PBEsol predicts that SnTe2 (Pa-3) (remark: doubtful) has a density of states within about 0.4 eV of the Fermi level of 0.570 states/eV per atom.
PBEsol gives a (001) slab of rock salt KCl (9.4 Å thick film) a mean distance to the nearest neighbour of 3.099 Å and a distance between the film's outermost nuclei of 6.248 Å.
MACE-MPA-0 (machine-learned potential) predicts that the (110) surface of ScVMnCo (P4mm) (6.2 Å film) has a surface energy of 1.7 J/m².
LAK gives a neutral P vacancy (next to 6 Nb) in TaNb2P3 (P-6m2) (24-atom cell) a density of states within about 0.4 eV of the Fermi level of 0.315 states/eV per atom.